We ran PET-MAD-S 1.6 (machine-learned potential) on ordered SnS$_{0.25}$Se$_{0.5}$Te$_{0.25}$ [P2/m] and found that its Hill-averaged shear modulus G$_{H}$ is 24.17 GPa, its VRH-averaged elastic modulus E is 61.83 GPa, its Poisson's ratio ν$_{H}$ in the Hill approximation is 0.279, its longitudinal wave speed c$_{L}$ in a polycrystal is 3.667 km s⁻¹, its transverse wave speed c$_{T}$ in a polycrystalline solid is 2.031 km s⁻¹ and its Debye temperature Θ$_{D}$ from the average sound velocity is 221.7 K.
We ran rigid-ion Morse (force field) on CaZrO$_{3}$ (calcium zirconate) [R3c] and found that its wavenumber of the lowest-lying optical phonon at the Brillouin zone centre (negative if imaginary) is 158.1 cm^-1.